First-principles data

Compound & Symmetry & System & Theory & Electron effective mass [m_e] \\
\hline
ZnSnO$_{2}$ & P2$_{1}$/m, no. 11 & - & vdW-DF-cx & 0.46 \\
GaAlP$_{2}$ & R3m, no. 160 & uniaxial strain ε = -1.5% along [1-100] & GLLB-SC & 0.32 \\